DFT results

Compound  Space group  Case  Functional  Density of states within about 0.4 eV of the Fermi level [states/eV per atom]
hexagonal barium disilicide  P6/mmm, hexagonal  neutral sulfur at an interstitial site, 36-atom simulation cell  HSE06 hybrid DFT  0.447